Simulation summary

- low-density non-crystalline InGaZnO4 (mass density 5.53 g/cm³), O atom (of a hydroxyl; neighbours Ga at 1.86 Å (which has 4 O), Ga at 1.90 Å (4 O); H at 1.033 Å; 1.03 Å from the defect) at interstitial H (charge +1; as a hydroxyl; nearest metals Ga at 2.3 Å, Ga at 2.3 Å, Zn at 2.5 Å, In at 2.9 Å and In at 3.0 Å), 1 eV broadening, energy scale calibrated to ZnO's measured peak: r²SCAN with a full core hole (remark: not checked against measurements; a learned potential made the glass; includes a lasting rearrangement of the glass) σ_peak of the O K-edge absorption (single peak) 1.40 Mb